First-principles data

With r²SCAN+U, we obtain for Co5Cr3O16 (Cm) a magnetisation of 0.15 T and a spin polarisation at Fermi level of 100 %. With r²SCAN+rVV10, we obtain for Na3RuCl7 (Cm) a volume of 26.9 Å³ per atom. With r2SCAN meta-GGA, we obtain for FePdAu (C2/m) a sizes of spin moments (with spin-orbit coupling, Fe) of 3.28 μB, a sizes of spin moments (with spin-orbit coupling, Pd) of 0.31 μB and a net spin moment (with spin-orbit coupling) of 3.58 μB per formula unit. With r²SCAN+rVV10, we obtain for Cd3In2Br8 (C2/m) a nearest neighbours (Cd–Br) of 2.74 Å and a nearest neighbours (In–Br) of 3.16 Å. Calculations on Cs2Co2Mo3O12 (P212121) with HSE06 hybrid DFT yield a theoretical band gap of 3.98 eV. Calculations on HgZn2S3 (Fdd2) with r2SCAN meta-GGA yield a hole mass (along a) of 0.62 m_e, a hole mass (along c) of 0.81 m_e and a hole mass (along b) of 1.2 m_e. Calculations on Ga4Se3 (Pnnm) with r²SCAN shifted to the HSE06 gap yield a refractive index at 589 nm (along a) of 3.97, a refractive index at 589 nm (along b) of 3.97 and a refractive index at 589 nm (along c) of 3.54. With r²SCAN+rVV10, we obtain for Ba2PdCu (R3m) (remark: metallic, and in good metals electrons carry most of the heat) an electronic thermal conductivity by Wiedemann Franz at 300 K (r2SCAN) of 25 W/(m K), a bulk over shear modulus of 2.94, a longitudinal sound speed of 2.37 km/s, a transverse sound speed of 1.15 km/s, a mean sound speed of 1.29 km/s, a Debye temperature of 116 K and a minimum lattice thermal conductivity of 0.24 W/(m K). Calculations on Li2RaSiS4 (I-42m) with r2SCAN meta-GGA yield a volume of 23.0 Å³ per atom. Calculations on Ti4Pd3Pt (Pmmm) with r2SCAN meta-GGA yield a formation energy of -0.60 eV per atom. Calculations on Tl3PO3S (P63) with r²SCAN+rVV10 yield an electron effective mass of 0.61 electron masses. Calculations on ThTl3 (Pm-3m) with r2SCAN meta-GGA yield a states at the Fermi level per eV per atom of its element (Th 6d) of 0.70, a states at the Fermi level per eV per atom of its element (Th 5f) of 0.50, a states at the Fermi level per eV per atom of its element (Tl 6s) of 0.084 and a states at the Fermi level per eV per atom of its element (Tl 6p) of 0.35.